Calculated properties

crystal, space group, system, theory, result
TaNbP2, Pmm2, -, r²SCAN+rVV10, DOS near EF (about ±0.2 eV) 0.164 states/eV per atom
Cu2OSe, "R-3m, no. 166", -, GGA-PBEsol, DOS near EF (about ±0.2 eV) 0.426 states/eV per atom; Fermi velocity averaged over the Fermi surface 5.443 10⁵ m/s
MoP, "P-6m2, no. 187", -, AM05, DOS near EF (about ±0.2 eV) 0.380 states/eV per atom; Fermi velocity averaged over the Fermi surface 6.371 10⁵ m/s
TiReS2Se2, "R3m, no. 160", cell parameters taken from WReS2Se2, PBE+D3(BJ), DOS near EF (about ±0.2 eV) 0.809 states/eV per atom